First-principles data

Within PBEsol, a neutral vacant B site (Va(B)) in boron phosphide in Imm2 (32-atom supercell at -1.2% (110) epitaxial strain) (remark: doubtful: the moment doesn't fit the electron count, so bands are partly filled on this k-mesh) is found to have a total spin moment per cell of 1.519 μ_B and a highest spin magnetic moment among all atomic sites of 0.130 μ_B.

A neutral vacant In site (Va(In)) in spinel magnesium indium oxide (periodic cell with 28 atoms) was studied in PBE+D3(BJ) (remark: doubtful), where its total spin moment per cell equals 3 μ_B.

Within TPSS, a neutral vacant Cd site (Va(Cd)) (next to 1 Se and 3 Te) in ordered CdSe0.5Te0.5 in R3m (periodic cell with 28 atoms) (remark: doubtful: the moment doesn't fit the electron count, so bands are partly filled on this k-mesh) is found to have a total spin moment per cell of 0.750 μ_B and a highest spin magnetic moment among all atomic sites of 0.101 μ_B.

Within PBEsol, Zn replacing Na (Zn(Na)) (next to 6 Li, 1 Se and 3 Te) in Na2Li2TeSe in R3m (doped with 12.5% zinc) (remark: doubtful) is found to have a total spin moment per cell of 0.184 μ_B and a highest spin magnetic moment among all atomic sites of 0.036 μ_B.

Within RPBE, P replacing Se (P(Se)) (site 1 of 2) in SnPtS2Se2 in P3m1 (on 1 of 8 sublattice sites) (remark: doubtful: the moment doesn't fit the electron count, so bands are partly filled on this k-mesh) is found to have a total spin moment per cell of 0.778 μ_B and a highest spin magnetic moment among all atomic sites of 0.086 μ_B.

K replacing Ba (K(Ba)) (site 1 of 3) in Ba5SrO6 (barium strontium oxide) in C2/m (on 1 of 10 sublattice sites) was studied in PBEsol (remark: doubtful: the moment doesn't fit the electron count, so bands are partly filled on this k-mesh), where its total spin moment per cell equals 0.684 μ_B and its highest spin magnetic moment among all atomic sites equals 0.083 μ_B.

O replacing N (O(N)) (site 6 of 8) in ordered Ge0.5Si2.5N4 in Pm (on 1 of 24 sublattice sites) was studied in PBE (remark: doubtful), where its total spin moment per cell equals 0.444 μ_B and its highest spin magnetic moment among all atomic sites equals 0.022 μ_B.

Within PBE, Bi replacing Ge (Bi(Ge)) in rutile germanium dioxide in P42/mnm (on 1 of 8 sublattice sites) (remark: doubtful) is found to have a total spin moment per cell of 0.000 μ_B and a highest spin magnetic moment among all atomic sites of 0.000 μ_B.